Simulation summary

Task: estimate the r2SCAN result for Sc2CuGe (Amm2).
Answer: average volume per atom 18.6 Å³/atom

Task: estimate the r2SCAN result for the (013) Ge3TeSe2 surface (Pnma, No. 62).
Answer: specific surface energy 0.20 J/m^2